Computed values

| Crystal | Space group | System | Theory | Remark | Result |
|---|---|---|---|---|---|
| orthorhombic InAlP₂ | Pmmn, #59 | - | optB86b-vdW | - | density of electronic states g(E) within roughly 0.2 eV on either side of the Fermi level 0.457 states/eV per atom |
| orthorhombic Cd₃Se₂S | Cmc2₁, #36 | - | r2SCAN+D4 | - | calculated band gap 1.27 eV |
| Sc4SSe3Te2 | R3m | - | MS-PBEl | - | electron band mass 0.67 m_0 |
| MoNb6In | Pm-3 | - | PBEsol | - | intrinsic resistivity at 300 K 46.9 μΩ cm |
| monoclinic AlSCl | C2/m, #12 | - | rev-vdW-DF2 | - | calculated band gap 3.73 eV |
| Ti2CoGe | F-43m | - | WC | - | density of electronic states g(E) within roughly 0.2 eV on either side of the Fermi level 0.411 states/eV per atom; mean Fermi speed 1.450 10⁵ m/s; spin polarization near the Fermi level 16.77 %; largest atomic spin magnetic moment 1.111 μ_B |
| tetragonal Ta₂Nb₅ | I4/mmm, #139 | - | optB88-vdW | - | cell volume per atom 18.2 Å³ per atom |
| KGdTe2 | R-3m | -0.8% uniaxial strain along [0001] | PBEsol | without LO-TO splitting | highest phonon wavenumber at q = 0 (without LO–TO splitting) 145 cm-1 |
| Ti6InPb | Pm-3 | - | r2SCAN | - | enthalpy of formation -0.15 eV atom⁻¹ |
| cubic Cs₂CdSnI₆ | Fm3̄m, #225 | - | r2SCAN | - | directionally averaged hole effective mass (harmonic mean) 0.444 m_0 |
| tetragonal KNaSn₂Bi₂ | P4mm, #99 | - | PET-MAD-S 1.6 (machine-learned potential) | without LO-TO splitting | highest phonon wavenumber at q = 0 (without LO–TO splitting) 130 cm-1 |
| monoclinic FrK₂I₂Br | Cm, #8 | - | HSE06 | - | calculated direct band gap 4.613 eV |